Calculated properties

| Compound | System | Functional | Remark | Result |
|---|---|---|---|---|
| clean TiN (100) facet | reaction MoO2(acac)2 → MoO2(acac)* + acac* (MoO2(acac)2 = bis(acetylacetonato)dioxomolybdenum), 1.78 nm² cell | RPBE//r2SCAN+rVV10 | r2SCAN+rVV10 missed its lab check on barriers; a higher saddle may lie on the way; the saddle may be that of another motion | E_TS − E(separated reactants) -1.26 eV |
| distorted cubic TaN(100), bare | reaction Hf(NO3)4 → HfN4O12* (with its ring open), 1.54 nm² cell | optB88-vdW//r2SCAN+rVV10 | not checked against measurements; a structure isn't fully relaxed; its electronic state is in doubt; the ideal slab's distortion is peculiar to this cell | reaction energy from the separated reactants to the adsorbed products, with the surface annealed -8.86 eV |
| W(110) (clean surface) | reaction AlEt3 → AlEt2* + Et* (AlEt3 = triethylaluminium) at a full inhibitor layer of aniline (bound by aniline → C6H6N* + ½ H2; 2.7 per nm²), 1.48 nm² cell | r2SCAN+rVV10 | not checked against measurements; an unconfirmed saddle | E_TS − E(separated reactants) 0.91 eV; ΔE‡ (from the adsorbed state) 2.33 eV; shift of the transition-state energy by the inhibitor, inhibited less uninhibited surface, each at its best site 3.63 eV |
| bare Si-Co-Si-terminated CoSi2(111) surface | reaction [C6H5N]H* + MoO2Cl2 → [C6H5N]MoOCl2(OH)* at a full inhibitor layer of aniline (bound by aniline → C6H6N* + H*; 3.6 per nm²), 1.10 nm² cell, gas at 10 Pa | transition-state theory on optB88-vdW//r2SCAN+rVV10 | not checked against measurements; an unconfirmed saddle; with estimated vibrations | lg(k/s⁻¹) for the reaction starting from the adsorbed state, 400 °C -1.5 |
| hydroxylated (0001) face of hexagonal wurtzite ZnO with OH in bridging positions at 5.6 groups per nm² | tetrakis(ethylmethylamido)hafnium adsorbed, 1.08 nm² cell | transition-state theory on rev-vdW-DF2//r2SCAN+rVV10 | not checked against measurements; includes a rearrangement of the surface; the polar slab has an unscreened field | Arrhenius activation energy of molecular desorption at 250 °C 2.62 eV; base-10 logarithm of the rate constant for desorption of the intact molecule in s⁻¹ at 150 °C -6.3; base-10 logarithm of the rate constant for desorption of the intact molecule in s⁻¹ at 250 °C -0.3; base-10 logarithm of the rate constant for desorption of the intact molecule in s⁻¹ at 350 °C 3.7; base-10 logarithm of the rate constant for desorption of the intact molecule in s⁻¹ at 450 °C 6.6 |
| a-SiO2 (4.1 OH/nm²) | bis(1-dimethylamino-2-propoxo)nickel adsorbed on a full inhibitor layer of (dimethylamino)trimethylsilane (bound by SiMe3(NMe2) + H* → SiC3H9* + C2H7N; 2.8 per nm²), less one molecule per cell,, 1.45 nm² cell, gas at 10 Pa | transition-state theory on rev-vdW-DF2//r2SCAN+rVV10 | not checked against measurements; one patch of a glass that a learned potential made; the slab has a lower form; with estimated vibrations | log10 θ_mol,eq (fractional, non-reactive) at 250 °C -8.3 |
| bare Cu(111) versus α-cristobalite SiO2(101) with 4.9 Si-H per nm² | initial uptake of methoxo(methyl)bis(methylcyclopentadienyl)hafnium with no inhibitor, precursor at 10 Pa | transition-state theory on optB88-vdW//r2SCAN+rVV10 (no better than guessing on published processes) | r2SCAN+rVV10 missed its lab check on sticking probabilities; first steps on ideal surfaces, not a film's selectivity; the limits are for a further step that takes 1 s or no time; this approach missed its lab check on selectivity; uptake on Cu(111) may be too high | lower bound of log₁₀(r_A/r_B) with A = Cu(111) and B = H-terminated cristobalite at 150 °C 3.8; lower bound of log₁₀(r_A/r_B) with A = Cu(111) and B = H-terminated cristobalite at 250 °C 3.2; lower bound of log₁₀(r_A/r_B) with A = Cu(111) and B = H-terminated cristobalite at 350 °C 2.9; upper-bound log10 uptake-rate ratio, Cu(111) to H-terminated cristobalite, at 150 °C 18.6; upper-bound log10 uptake-rate ratio, Cu(111) to H-terminated cristobalite, at 250 °C 15.2; upper-bound log10 uptake-rate ratio, Cu(111) to H-terminated cristobalite, at 350 °C 12.9 |
| Si0.5Ge0.5(100) with Si–Ge dimers each carrying OH on the Si and H on the Ge, the OH alternating sides along the row | inhibitor layer of butanethiol (bound by BuSH → C4H9S* + H*, opening a bond of the surface), 1.22 nm² cell, 0.8 molecules per nm² | r2SCAN+rVV10 | this layer may not form | top of the occupied states of the slab on the absolute (vacuum) energy scale -4.48 eV; energy of the slab's lowest empty electronic level with the vacuum level at zero -2.91 eV |
| β-Si3N4(0001) with 6.0 OH and 6.0 NH per nm², carrying the product of Ru(chd)(CO)3 → Ru(chd)(CO)2* + CO | reaction Ru(chd)(CO)2* + H2 → Ru(chd)(CO)(H2)* + CO, 1.50 nm² cell, gas at 10 Pa | transition-state theory on ωB97M-V//r2SCAN+rVV10 | not checked against measurements; the reference surface relaxed to a lower form; the slab has a lower form; with estimated vibrations | common logarithm of the net per-site reaction rate in s⁻¹ at 150 °C, competition from other reactions ignored -14.4; common logarithm of the net per-site reaction rate in s⁻¹ at 250 °C, competition from other reactions ignored -11.0; common logarithm of the net per-site reaction rate in s⁻¹ at 350 °C, competition from other reactions ignored -8.8; common logarithm of the net per-site reaction rate in s⁻¹ at 450 °C, competition from other reactions ignored -7.1 |
| amorphous HfO2 with 6.7 OH per nm² | reaction O-H* + GaMe3 → O-GaMe2* + CH4 (GaMe3 = trimethylgallium) at a full inhibitor layer of (dimethylamino)trimethylsilane (bound by SiMe3(NMe2) + H* → SiC3H9* + C2H7N; 2.5 per nm²), less one molecule per cell,, 1.19 nm² cell, gas at 10 Pa | transition-state theory on optB88-vdW//r2SCAN+rVV10 | not checked against measurements; one patch of a glass that a learned potential made; with estimated vibrations | common logarithm of the net per-site reaction rate in s⁻¹ at 150 °C, competition from other reactions ignored 4.4; common logarithm of the net per-site reaction rate in s⁻¹ at 250 °C, competition from other reactions ignored 4.2; common logarithm of the net per-site reaction rate in s⁻¹ at 350 °C, competition from other reactions ignored 3.6 |
| bare Cu(111) | reaction Ru(tmm)(CO)3 → Ru(tmm)(CO)2* + CO* (Ru(tmm)(CO)3 = tricarbonyl(trimethylenemethane)ruthenium), 0.88 nm² cell | optB88-vdW//r2SCAN+rVV10 | r2SCAN+rVV10 missed its lab check on barriers; an approximate top, which may be no true saddle | E_TS − E(separated reactants) -0.04 eV |
| clean TiC (100) facet | tricarbonyl(trimethylenemethane)ruthenium adsorbed on a full inhibitor layer of butanethiol (bound by BuSH → C4H9S* + H*; 2.5 per nm²), 1.21 nm² cell | r2SCAN+rVV10 | not checked against measurements | molecular ΔE_ads (negative for binding) -0.63 eV |
| Mo(110) (clean surface) | reaction C8H20NSi* + H2 → SiMe2(nBu)(NMe2) + H* at a full inhibitor layer of butyl(dimethylamino)dimethylsilane (bound by SiMe2(nBu)(NMe2) → SiC8H20N* + ½ H2; 2.0 per nm²), 1.54 nm² cell | r2SCAN+rVV10 | - | Bader charge on the reacting C atom in the transition state -1.04 e; Bader charge on the reacting N atom in the transition state -1.45 e |
| (2×1)-reconstructed Si(100) with each dimer capped by one NH2 and one H (NH2 groups all on the same side of the row) | reaction Si-H* + Ru(tmm)(CO)3 → Si-Ru(CO)3(tmm·H)* (Ru(tmm)(CO)3 = tricarbonyl(trimethylenemethane)ruthenium) at a full inhibitor layer of butanethiol (bound by BuSH + NH2* → C4H9S* + NH3; 3.4 per nm²), 1.18 nm² cell | optB88-vdW//r2SCAN+rVV10 | not checked against measurements; an unconfirmed saddle | E_TS − E(separated reactants) 1.04 eV; ΔE‡ (from the adsorbed state) 1.65 eV; shift of the transition-state energy by the inhibitor, inhibited less uninhibited surface, each at its best site -0.09 eV |
| La2O3(0001) (hexagonal, hydroxylated, 10.0 OH/nm²) | reaction Ru(tmm)(CO)3 → RuC7H6O3* (in which the surface's O-H bond parts; Ru(tmm)(CO)3 = tricarbonyl(trimethylenemethane)ruthenium), 1.20 nm² cell | r2SCAN+rVV10 | this method missed its lab check on barriers; includes a rearrangement of the surface; the slab has a lower form; the surface has many forms, and lower ones may exist | ΔE‡ (from the adsorbed state) 0.57 eV |
| Al2O3 (amorphous, 7.2 surface F per nm²) | reaction F* + Hf(MeCp)2Me(OMe) → Me* + Hf(MeCp)2F(OMe) (Hf(MeCp)2Me(OMe) = methoxo(methyl)bis(methylcyclopentadienyl)hafnium), 2.22 nm² cell | optB88-vdW//r2SCAN+rVV10 | r2SCAN+rVV10 missed its lab check on barriers; a lower path may exist; an unconfirmed saddle; one patch of a glass that a learned potential made; the slab has a lower form | ΔE‡ (from the adsorbed state) 1.53 eV; E_TS − E(separated reactants) -0.82 eV |